## MgTiCu4 in F-43m
GGA-PBEsol results
formation energy: -0.07 eV per atom

## K2MgCl2I2 in I4/mmm
MACE-MPA-0 (machine-learned potential) results
elastic constant C44: 7.92 GPa
Poisson's ratio (Hill average): 0.268
longitudinal speed of sound in a polycrystal: 3.200 km/s
transverse speed of sound in a polycrystal: 1.801 km/s
elastic Debye temperature: 185.4 K

## LuPt2Al2 in P4/nmm
GGA-PBEsol results
density: 11.71 g/cm³
mean distance to the nearest neighbour: 2.584 Å
lattice constant a: 4.052 Å
lattice constant c: 10.69 Å
mean distance from the Lu site to its 16 nearest neighbours: 3.232 Å

## C2HCl5 in Pnma, at 1.5 GPa
r²SCAN+D3(BJ) results
lattice constant a: 10.10 Å
lattice constant b: 10.16 Å
lattice constant c: 5.936 Å
density: 2.207 g/cm³
mean distance to the nearest neighbour: 1.568 Å

## Ba2Pd3As3 in Immm
HSE06 results
computed band gap: 0.00 eV

## InGaCdO4 in R3m
HSE03 results
computed smallest direct gap: 1.988 eV

## FeCoB2 in Amm2, (100) plane strained biaxially by +1%
GGA-PBEsol results
density of states within about 0.2 eV of the Fermi level: 0.660 states/eV per atom
mean Fermi velocity: 2.066 10⁵ m/s
spin polarisation near the Fermi level: -31.60 %
energy relative to the unstrained cell: 1.490 meV/atom
mean in-plane stress, positive in tension: 3.838 GPa

## AlBN2 in R3m
PET-OMAD-S (machine-learned potential) results
remark: without LO-TO splitting
highest zone-center phonon: 1022 cm⁻¹

## MnRhNiGa in Pmmm
r²SCAN results
formation energy: -0.51 eV per atom

## MnAl in Pm-3m, +2.4% biaxial strain in the (001) plane, other dimensions held
MS1 results
density of states within about 0.2 eV of the Fermi level: 0.571 states/eV per atom
mean Fermi velocity: 5.083 10⁵ m/s
spin polarisation near the Fermi level: -21.91 %
largest spin moment on one atom: 3.036 μB
energy relative to the unstrained cell: 5.492 meV/atom
mean in-plane stress, positive in tension: -2.776 GPa
experiment: unstrained MnAl (τ, P4/mmm): ordered moment 1.94 μB (for Mn)

## HfTi2Mo2N5 in R-3m
PET-OMat-S (machine-learned potential) results
formation energy: -1.13 eV per atom

## Mg2AlBiO6 in R3, (0001) plane strained biaxially by +0.8%
GGA-PBEsol results
electron effective mass: 0.37 electron masses

## Pb4CdSe2Te3 in I4mm
GGA-PBEsol results
remark: without LO-TO splitting
highest zone-center phonon: 135 cm⁻¹

## ordered Mg0.6Hg0.4Se0.4Te0.6 in Imm2
MACE-MPA-0 (machine-learned potential) results
shear modulus (Hill average): 13.07 GPa
Young's modulus (Hill average): 34.82 GPa
Poisson's ratio (Hill average): 0.332
longitudinal speed of sound in a polycrystal: 3.196 km/s
transverse speed of sound in a polycrystal: 1.603 km/s
elastic Debye temperature: 166.7 K

## rock-salt gallium telluride, uniaxial [110] strain of +0.5%
r²SCAN results
computed band gap: 0.00 eV
experiment: unstrained GaTe (C2/m): band gap 1.66 eV (298 K)

## SnO in Pmn21, -1.5% biaxial strain in the (100) plane
r²SCAN+D3(BJ) results
lattice constant a: 3.315 Å
density: 5.989 g/cm³
mean distance to the nearest neighbour: 2.120 Å
shortest distance from O to its first shell of neighbours: 2.120 Å
longest distance from O to its first shell of neighbours: 2.133 Å
experiment: unstrained SnO (P4/nmm): density 6.53 g/cm³ (specific gravity)

## MnSnS3 in P2_1/m, FM state
rev-vdW-DF2 results
volume: 23.1 Å³ per atom

## ordered Hf0.5Ti0.5Au in C2/m, uniaxial [100] strain of +1.2%
r²SCAN results
longest distance from Hf to its first shell of neighbours: 3.820 Å
mean transverse strain: -0.390 %

## CrPt5P in P4/mmm, AFM stacking of FM (001) layers
GGA-PBEsol results
density of states within about 0.4 eV of the Fermi level: 0.776 states/eV per atom
largest spin moment on one atom: 2.809 μB
energy relative to the ferromagnetic start: 39.35 meV per Cr atom

## MnCo3 in P6_3/mmc, (0001) plane strained biaxially by -1%
MEAM (force field) results
energy relative to the unstrained cell: 2.360 meV/atom
mean in-plane stress, positive in tension: -3.450 GPa

## UCoSb2 in P4/nmm
MS0 results
remark: not the ground state
magnetic moment: 0.63 μB per atom

## stannite Cu2MnGeSe4
PET-OMat-S (machine-learned potential) results
bulk modulus: 58 GPa

## TaNb6MoC4 in P3m1
GGA-PBEsol results
density of states within about 0.4 eV of the Fermi level: 0.462 states/eV per atom

## Bi2Sn3Sb6 in R3m, at 2 GPa
GGA-PBEsol results
volume: 28.6 Å³ per atom

## Ba2PdS in R-3m
HSE06 results
computed smallest direct gap: 1.135 eV
shear modulus (Hill average): 18.95 GPa
Young's modulus (Hill average): 48.26 GPa
elastic constant C11: 58.78 GPa
elastic constant C12: 20.84 GPa
elastic constant C13: 25.06 GPa

## TiSi3NbC5 in P3m1, +1% axial strain along [0001] at fixed cross-section
r²SCAN results
mean distance to the nearest neighbour: 1.940 Å
shortest distance from Nb to its first shell of neighbours: 2.025 Å
longest distance from Nb to its first shell of neighbours: 2.188 Å

## Ge4Si5C3 in Cm
LDA results
computed band gap: 0.00 eV

## MgHg4Se2Te3 in R3m, on the lattice of MgCd4Se2Te3
r²SCAN results
mean distance to the nearest neighbour: 2.733 Å
mean distance from the Hg site to its 4 nearest neighbours: 2.759 Å

## Sn2BiNbO6 in R3
optB88-vdW results
electron effective mass: 1.19 electron masses

## PbMgSSe in R3m, under 4 GPa
r²SCAN results
volume: 22.1 Å³ per atom

## NaTe in Pbam
HSE06 results
volume: 28.9 Å³ per atom

## CdS in P63mc
LDA+SOC results
computed band gap: 0.85 eV
experiment: CdS (phase not stated): band gap 2.4 eV (direct, bulk)